Computed values

| Crystal | Symmetry | System | Theory | Remark | Result |
|---|---|---|---|---|---|
| RuSi | Pm-3m | in uniaxial strain normal to (100), lateral lattice held | r2SCAN | run without spin, though a magnetic state lies lower at the highest stress; past the first instability in r2SCAN | strain energy (at 12% tensile strain) 220.5 meV/atom; strain energy (at 15% tensile strain) 313.9 meV/atom; strain energy (at 18% tensile strain) 411.1 meV/atom; strain energy (at 21% tensile strain) 510.9 meV/atom; strain energy (at 24% tensile strain) 613.2 meV/atom; strain energy (at 27% tensile strain) 717.8 meV/atom |
| NbN | Fm-3m | in tension along [211], other stresses relaxed | r2SCAN | in r2SCAN the structure is unstable, or nearly so, even before it's strained | strain energy (at 15% tensile strain) 132.1 meV/atom; strain energy (at 17.5% tensile strain) 173.8 meV/atom; strain energy (at 20% tensile strain) 221.9 meV/atom; strain energy (at 22.5% tensile strain) 274.7 meV/atom; strain energy (at 25% tensile strain) 329.7 meV/atom; strain energy (at 26.2% tensile strain) 357.0 meV/atom |
| AlAs | F-43m | in compression along [100], other stresses relaxed | r2SCAN | - | strain energy (at 24% compressive strain) 242.0 meV/atom; strain energy (at 26% compressive strain) 276.6 meV/atom; strain energy (at 28% compressive strain) 312.1 meV/atom; strain energy (at 30% compressive strain) 348.7 meV/atom |
| InP | F-43m | periodically ordered alloy containing 1 Mg_In per 8 In lattice sites, neutral In7MgP8 cell of symmetry F-43m, in tension along [111], other stresses relaxed | r2SCAN | - | strain energy (at 1% tensile strain) 0.7 meV/atom; strain energy (at 2.5% tensile strain) 4.2 meV/atom; strain energy (at 5% tensile strain) 17.0 meV/atom; strain energy (at 7.5% tensile strain) 38.5 meV/atom; strain energy (at 10% tensile strain) 68.6 meV/atom; strain energy (at 12.5% tensile strain) 106.1 meV/atom |
| AlP | F-43m | in tension along [110], other stresses relaxed | r2SCAN | - | strain energy (at 15% tensile strain) 152.4 meV/atom; strain energy (at 17.5% tensile strain) 197.7 meV/atom; strain energy (at 20% tensile strain) 245.7 meV/atom; strain energy (at 22.5% tensile strain) 295.6 meV/atom; strain energy (at 25% tensile strain) 346.2 meV/atom; strain energy (at 27.5% tensile strain) 396.5 meV/atom |
| CuAl2 | I4/mcm | C16 structure, in shear on (011) along [11-1], other stresses relaxed | r2SCAN | - | strain energy (at 14% shear strain) 36.1 meV/atom; strain energy (at 17.5% shear strain) 57.8 meV/atom; strain energy (at 21% shear strain) 82.5 meV/atom; strain energy (at 22.6% shear strain) 94.4 meV/atom; strain energy (at 24.5% shear strain) 108.3 meV/atom; strain energy (at 28% shear strain) 131.7 meV/atom |
| SiC | P6_3mc | wurtzite structure, in shear on (0001) along [1-100], other stresses relaxed | r2SCAN | - | strain energy (at 1.4% shear strain) 1.0 meV/atom; strain energy (at 3.5% shear strain) 6.5 meV/atom; strain energy (at 7% shear strain) 26.0 meV/atom; strain energy (at 10.5% shear strain) 57.9 meV/atom; strain energy (at 14% shear strain) 101.6 meV/atom; strain energy (at 17.5% shear strain) 156.1 meV/atom |
| SnO2 | P4_2/mnm | rutile-type structure, in shear on (010) along [001], other stresses relaxed | r2SCAN | - | strain energy (at 1.4% shear strain) 0.7 meV/atom; strain energy (at 3.5% shear strain) 4.6 meV/atom; strain energy (at 7% shear strain) 18.2 meV/atom; strain energy (at 10.5% shear strain) 40.4 meV/atom; strain energy (at 14% shear strain) 70.5 meV/atom; strain energy (at 17.5% shear strain) 107.7 meV/atom |
| KTaO3 | Pm-3m | cubic perovskite structure, in shear on (001) along [110], other stresses relaxed | r2SCAN | past the first instability in r2SCAN | strain energy (at 7% shear strain) 20.9 meV/atom; strain energy (at 10.5% shear strain) 47.4 meV/atom; strain energy (at 14% shear strain) 84.7 meV/atom; strain energy (at 17.5% shear strain) 133.2 meV/atom; strain energy (at 21% shear strain) 193.4 meV/atom; strain energy (at 24.5% shear strain) 265.4 meV/atom |
| TiN | Fm-3m | periodically ordered alloy containing 1 W_Ti per 8 Ti lattice sites, neutral Ti7WN8 cell of symmetry Fm-3m, in tension along [100], other stresses relaxed | r2SCAN | - | strain energy (at 13.6% tensile strain) 189.1 meV/atom; strain energy (at 15% tensile strain) 215.3 meV/atom; strain energy (at 17.5% tensile strain) 262.7 meV/atom |
| Ni | Fm-3m | in tension along [100], other stresses relaxed | PBEsol | past the first instability in PBEsol | strain energy (at 45% tensile strain) 785.1 meV/atom |
| ZrN | Fm-3m | in tension along [221], other stresses relaxed | r2SCAN | - | strain energy (at 30% tensile strain) 729.8 meV/atom; strain energy (at 32.5% tensile strain) 813.4 meV/atom; strain energy (at 35% tensile strain) 896.2 meV/atom; strain energy (at 37.5% tensile strain) 977.9 meV/atom |